Crystal	Method	Remark	Result
GaSb/In₀.₆₈₇₅Al₀.₃₁₂₅As heterostructure (substrate: GaSb(001))	HSE06+SOC	-	barrier height for electrons going from the first layer to the second layer -0.494 eV; barrier height for holes going from the first layer to the second layer 0.609 eV; computed band gap of the first layer 0.589 eV; computed band gap of the second layer 0.704 eV
PbHf0.75Ti0.25O3/PbHfO3 on La0.5Y0.5ScO3(001)	a dielectric-dependent hybrid+SOC	this method failed a lab check: barrier for electrons	barrier height for electrons going from the first layer to the second layer -0.081 eV